First-principles data

formula; space group; case; method; calculated minimum direct energy gap [eV]
monoclinic Sr₃N₂; C2/m, No. 12; -3% [100] uniaxial strain; HSE06 hybrid DFT; 1.740
trigonal HgSnS; P3m1, No. 156; -; HSEsol; 1.089